Calculations on Ba2TiPbO6 [Amm2] (+3% biaxial strain parallel to (001), zero out-of-plane strain) with SevenNet-0 (machine-learned potential) yield a strain energy E_s of 19.31 meV/atom and an avg. in-plane stress (+ = tension) of 6.217 GPa.
Calculations on CaZnSn2 [P4/mmm] with DFT-PBE yield a formation energy from the elements of -0.31 eV/atom.